Calculated properties

When the (100) surface of GdMnO3 [Pnma] (11.1 Å film) is calculated with hybrid DFT (HSE06) (remark: not the ground state), the magnetic moment per atom is 2.2 Bohr magnetons per atom.
We ran DFT (r2SCAN) on TaCo4Ga3 [I4/mmm] and found that its magnetic moment per atom is 0.3 Bohr magnetons per atom.
We ran DFT (r2SCAN) on the (001) surface of GdTiO3 [Pnma] (8.0 Å film) (remark: doubtful: the cells may be in different spin or electronic states, so their differences needn't come from the stated change) and found that its magnetic moment per atom is 1.5 Bohr magnetons per atom.
When a (001) slab of orthorhombic Rh2Ni3 [Immm] (film 12.8 angstroms in thickness) is calculated with DFT (PBEsol), the magnetic moment per atom is 0.6 Bohr magnetons per atom.
We ran vdW-DF2 on Hf2Mn3Fe [P63/mmc] and found that its magnetic moment per atom is 0.9 Bohr magnetons per atom.
We ran MS1 on tetragonal GdOCl [P4/nmm] and found that its magnetic moment per atom is 2.3 Bohr magnetons per atom.
When the (100) surface of Mn2Ga5 [P4/mbm] (8.7 Å film) is calculated with HISS, the magnetic moment per atom is 1.1 Bohr magnetons per atom.
When a (11-20) slab of rhombohedral RhCo3Pt [R3m] (film 7.8 angstroms in thickness) is calculated with DFT (r2SCAN), the magnetic moment per atom is 1.4 Bohr magnetons per atom.